We ran PBE0 on an In–Sr defect pair (In_Hf–Sr_Hf) in m-hafnia and found that its metastable (2-/3-) level relative to the valence band maximum is 2.06 eV.